Computed values

Formula & Space group & System & Theory & Remark & Result \\
\hline
L10 NiPt & P4/mmm & Ti-for-Pt substitution, 1 in 16 & r2SCAN meta-GGA & - & substitution energy -1.76 eV \\
Y8Al & I4/mmm & - & DFT (PBEsol) & - & incompressibility 45 GPa \\
Mg₃HfAu₄ & P4/mmm & Ag-for-Mg substitution (site 1 of 2), 1 in 12 & mBEEF & - & D(E) averaged from about 0.4 eV below to about 0.4 eV above EF 0.439 states/eV per atom \\
(110) Pd₅AgZn₄ surface & P4/mmm & 8.2 Å film & AM05 & doubtful & D(E) averaged from about 0.2 eV below to about 0.2 eV above EF 0.304 states/eV per atom \\
GeSb3Se6 & P1 & Cl substituting for Se (next to 1 Ge and 1 Sb), 1 in 18 & r²SCAN+D3(BJ) & doubtful: the cells may differ in a second way, such as a distortion that only some of them made, so their differences needn't come from the stated change & D(E) averaged from about 0.4 eV below to about 0.4 eV above EF 0.402 states/eV per atom \\
In₅Sn₃ & P4/mmm & Ag-for-In substitution (site 1 of 3), 1 in 20 & DFT-LDA & doubtful: it includes the strain energy of another functional's geometry & substitution energy 0.27 eV \\
(112̄0) Li₄SrBi₂ surface & R3̄m & 7.2 Å film & HSE12+SOC & - & calculated energy band gap 0.67 eV \\
TaSn₃Te₅SSe₂ & Pm & - & rev-vdW-DF2 & - & enthalpy of formation -0.28 eV/atom \\
(110) LaAgZn₂ surface & Fm3̄m & 7.2 Å film & r2SCAN meta-GGA & - & mean nearest-neighbour distance 2.895 angstrom; vertical distance between the film's topmost and bottommost nuclei 5.310 angstrom; min. internuclear distance 2.842 angstrom \\
Y₅RhPd₄ & P4/mmm & - & vdW-DF3-opt2 & doubtful: it includes the strain energy of another functional's geometry & enthalpy of formation -0.89 eV/atom \\
(010) AgZnInTe₃ surface & Cm & 8.9 Å film & DFT (PBEsol) & - & γ_surf 0.28 J/m² \\
Cs₂TaSI₅ & I4mm & Br-for-S substitution, 1 in 4 & BEEF-vdW & - & net spin magnetic moment per cell 0.906 Bohr magnetons; largest atomic spin magnetic moment 0.611 Bohr magnetons \\